According to GGA-PBEsol, Sr2CuSb [Fm-3m] (remark: doubtful: the gap is so narrow that the bands may be inverted) has a reciprocal of the direction-averaged inverse hole effective mass of 0.126 mₑ.
At the rVV10 level, C16H11IS [P1] shows a mean atomic volume of 11 Å^3/atom.
At the rVV10 level, C6H10BrNO2 [P-1] shows a min. optical phonon freq. at Γ (imag. as negative) of 42.73 cm^-1.
At the r²SCAN level, MnPt4Ni3 [I4/mmm] (remark: doubtful) shows a magnetic moment of 1.0 μ_B/atom.